DFT results

kotoite (Mg3(BO3)2) | DFT (r2SCAN) | net spin moment: 0.00 μ_B/atom
chalcopyrite CuGaSe2 [I-42d] | hybrid DFT (HSE06) | calculated band gap: 1.36 eV; vs observed: band gap 1.7 eV (chalcopyrite, 298 K)
orthorhombic As3 Ge3 Rb1 [No. 62] | DFT (r2SCAN) | clamped-ion permittivity ε_∞ computed with the r2SCAN functional: 10.05
α-KAlH4, (210) slab | DFT (r2SCAN) | surface formation energy: 0.14 J/m²
cubic Hf1 Tc2 W1 [No. 225] | DFT (r2SCAN) | mass density: 14.51 g/cc | E_compound − E_competing phases: -48 meV/atom | cohesive energy: 7.09 eV/atom | total density of states (TDOS) at E_F: 0.26 per eV per atom
gamma-brass Co2Zn11 | DFT (r2SCAN) | E_f: -0.07 eV/atom
orthorhombic Ge1 Si1 Ti1 [No. 63] | DFT (r2SCAN) | volume: 15.1 A^3/atom
tetragonal As1 Ba4 O1 Sb1 [No. 107] | DFT (r2SCAN) | bulk modulus B: 37 GPa
FeSbTe [P21/c], (010) surface | DFT (r2SCAN) | electron work function: 4.61 eV
cubic Al1 Nb1 O6 Sr2 [No. 225] | DFT (r2SCAN) | net spin moment: 0.00 μ_B/atom
monoclinic B2 Ni3 Zn1 [No. 12] | DFT (r2SCAN) | shear modulus G: 94 GPa | E: 247 GPa
cubic Fe12 Mn17 [No. 217] | PBEsol+DMFT at 600 K with a fixed double counting, paramagnetic | calculated paramagnetic-phase band gap from dynamical mean-field theory: 0.0 eV | largest unscreened (instantaneous) local moment along one axis within DMFT: 3.76 μ_B | largest dynamically screened local magnetic moment along a single axis in the paramagnetic phase (DMFT): 3.61 μ_B